Simulation summary

Within Meep, on r²SCAN with the gap of HSE06, HfTi2N4 (Pnma) is found to have a wire-grid extinction ratio at 193 nm of 31.4 dB and a wire-grid transmittance at 193 nm of 25 %.